DFT results

C2H8BrN in #12 | PET-MAD-S 1.6+D3(BJ) (machine-learned potential) | E_f -0.33 eV/atom
CrNi6Si in #123 | PBEsol | E_f -0.26 eV/atom
YSc2InAs in #123 | r2SCAN | E_f -0.70 eV/atom
Sn4N2TeSe in #187 | HSE06 | E_f 0.45 eV/atom
Mg3Y2Co2 in Cmmm | r2SCAN | E_f -0.05 eV/atom
Pt2Zn4GaSi in #189 | TM (remark: doubtful: it includes the strain energy of another functional's geometry) | E_f -0.39 eV/atom
HfZrV4Mo2C6 in #6 | PET-OMat-S (machine-learned potential) | E_f -0.45 eV/atom
Fe2CoNi5 in #47 | PBEsol | E_f -0.07 eV/atom
La2InTe in #47 | r2SCAN | E_f -1.18 eV/atom
Ca2CoZnO2S2 in P3m1 | HSE06 | E_f -2.00 eV/atom
Sn4S6TeSe in #6 | r²SCAN+rVV10 (remark: doubtful: it includes the strain energy of another functional's geometry) | E_f -0.37 eV/atom
NiSi in Pmmn | RPA@r²SCAN | E_f -0.33 eV/atom [experiment: NiSi (Pnma): formation enthalpy -20.6 kcal/mol (298 K)]